{"compound": "gas-phase reaction InMe3(PMe3) → InMe3 + PMe3", "method": "a collision-limit estimate on PBE0-D3(BJ)", "remark": "not checked against measurements", "log10 of an upper bound on the high-pressure rate constant in s⁻¹ (200 °C)": 9.8, "log10 of an upper bound on the high-pressure rate constant in s⁻¹ (300 °C)": 11.3, "log10 of an upper bound on the high-pressure rate constant in s⁻¹ (400 °C)": 12.3}
{"compound": "gaseous (N,N'-diisopropylacetamidinato)copper dimer ([Cu(iPr-amd)]2)", "system": "C atom (bonded to 3 H and C; C-C 1.51 Å; one of 2 alike), molecule in isolation", "method": "r2SCAN+rVV10", "bond length C-H [Å]": 1.09}